ordered HfS$_{1.5}$Se$_{0.5}$ in Pm, sheet, 2-layer stack / HSE06+D3 / calculated band gap E$_{g}$: 1.65 eV
(110)-oriented Ir$_{2}$Co$_{3}$ surface in I4/mmm, 5.6 Å thick layer / HSE (remark: doubtful: it includes the strain energy of another functional's geometry) / surface formation energy: 2.51 J/m2
HfCl$_{2}$Br$_{2}$ in P2/c, sulfur atom occupying a bromine lattice site (SBr), 1 of 12 replaced / r2SCAN+D3(BJ) / cell parameter a: 6.337 Å / b lattice parameter: 7.962 Å / cell parameter along the c axis: 6.204 Å / mean separation between the doped site and its nearest neighbour (NN): 2.366 Å / ΔV$_{atom}$/V$_{atom}$: -0.291 %
Ca6Pd2Ge in P-62m / MACE-MPA-0 (machine-learned potential) / lowest Γ-point phonon frequency excluding acoustic modes (imaginary reported as negative): 30.98 cm⁻¹